DFT results

At the r2SCAN meta-GGA level, Sc4CuZn2Al [R-3m] shows a color coordinate L* of 76, an a* of 1, a b* value of 2 and a C* value in CIELAB color space of 3. At the r²SCAN+U+rVV10 level, Br4CdCo [No. 20] shows a hole effective mass along [010] of 3.8 mₑ, an effective mass of holes in the a direction of 4.4 mₑ and a mh* (∥ c) of 8.8 mₑ. At the r2SCAN meta-GGA level, NiRh3Sc4 [No. 123] shows a reflectance (λ = 450 nm) of 30 %, a reflectance (λ = 550 nm) of 41 %, a reflectance (λ = 633 nm) of 56 % and a reflectance (λ = 650 nm) of 57 %. According to r²SCAN+rVV10, C16H30N4O2S2 [P-1] has a formation energy of -0.21 eV atom⁻¹. According to r2SCAN meta-GGA, C2GeSbV4 [No. 187] has a V 3d projected DOS at the Fermi level (states/eV per V atom) of 0.75, a Ge 4s projected DOS at the Fermi level (states/eV per Ge atom) of 0.017, a Ge 4p projected DOS at the Fermi level (states/eV per Ge atom) of 0.19, a C 2p projected DOS at the Fermi level (states/eV per C atom) of 0.058, a Sb 5s projected DOS at the Fermi level (states/eV per Sb atom) of 0.031 and a Sb 5p projected DOS at the Fermi level (states/eV per Sb atom) of 0.20. At the r²SCAN+rVV10 level, CsBe2Br5 [C2] shows a volume of 28.6 A^3/atom. According to r2SCAN meta-GGA, ordered Mg0.5Zn0.5Al [No. 119] has an ωp of 9.65 eV, a Fermi velocity vF (rms) of 13.3 ×10⁵ m/s, an interconnect figure of merit ρλ of 7.25 ×10⁻¹⁶ Ω m², a ħω_p,min of 9.61 eV, a maximum Drude plasma frequency of 9.71 eV and a ρ0λ along the best axis of 7.17 ×10⁻¹⁶ Ω m². According to r2SCAN meta-GGA, Hf2VB6 [P6/mmm] has a formation energy of -0.91 eV atom⁻¹.